Computed values

[DFT-LDA] Pt2PbGa2 (space group P63/mmc), on the lattice of Pt2PbSi2: electronic DOS in a window of about ±0.2 eV centered on the Fermi energy = 0.342 states/eV per atom
[DFT-LDA] V3Al (space group #123): electronic DOS in a window of about ±0.2 eV centered on the Fermi energy = 0.708 states/eV per atom, average electron speed at the Fermi level = 2.904 10⁵ m/s
[DFT (PBEsol)] TiRuRhIn (space group #216): electronic DOS in a window of about ±0.2 eV centered on the Fermi energy = 0.150 states/eV per atom, average electron speed at the Fermi level = 3.406 10⁵ m/s, shear modulus (VRH average) = 94.62 GPa, Young's modulus (Voigt–Reuss–Hill average) = 246.8 GPa, elastic stiffness constant C11 = 323.8 GPa, elastic stiffness constant C12 = 153.1 GPa
[OFR2] δ-tantalum nitride (space group #225), under an applied pressure of 2.5 GPa: electronic DOS in a window of about ±0.2 eV centered on the Fermi energy = 0.412 states/eV per atom, average electron speed at the Fermi level = 9.859 10⁵ m/s
[r2SCAN+D3(BJ)] S (space group I4/mmm): electronic DOS in a window of about ±0.2 eV centered on the Fermi energy = 0.314 states/eV per atom, average electron speed at the Fermi level = 9.166 10⁵ m/s
[DFT-LDA] Fe5Pb (space group #123): electronic DOS in a window of about ±0.2 eV centered on the Fermi energy = 0.904 states/eV per atom, spin polarization around the Fermi energy = -46.94 %, highest spin moment of any atom = 2.611 μ_B
[r2SCAN+SOC] GdMnSi (space group #129), -1% biaxial strain parallel to (100): electronic DOS in a window of about ±0.2 eV centered on the Fermi energy = 0.602 states/eV per atom, highest spin moment of any atom = 6.905 μ_B, max. abs. orbital moment on a single atom = 0.017 μ_B
[BEEF-vdW] Ni3Cu7 (space group #12): electronic DOS in a window of about ±0.2 eV centered on the Fermi energy = 0.556 states/eV per atom
[WC] FePd3Ni4 (space group #139): electronic DOS in a window of about ±0.2 eV centered on the Fermi energy = 0.976 states/eV per atom, spin polarization around the Fermi energy = -63.45 %, highest spin moment of any atom = 2.959 μ_B
[HSE03] Mn6NiBi2 (space group P-62m): electronic DOS in a window of about ±0.2 eV centered on the Fermi energy = 0.190 states/eV per atom, highest spin moment of any atom = 4.477 μ_B
[DFT (PBEsol)] CaCo2O3 (space group #65): electronic DOS in a window of about ±0.2 eV centered on the Fermi energy = 0.925 states/eV per atom, spin polarization around the Fermi energy = -72.67 %, highest spin moment of any atom = 1.422 μ_B
[LAK] LaBiS (space group #129), -2.4% biaxial strain parallel to (001) (remark: doubtful: the k-mesh, or the interpolation on it, may be too coarse): electronic DOS in a window of about ±0.2 eV centered on the Fermi energy = 0.084 states/eV per atom